DFT results

[HSE06] Ta8Al (I4/mmm): near-Fermi-level density of states (DOS, window half-width ≈ 0.4 eV) = 0.775 states/eV per atom
[optB86b-vdW] intermetallic TiRhCoZn (F-43m): near-Fermi-level density of states (DOS, window half-width ≈ 0.4 eV) = 0.330 states/eV per atom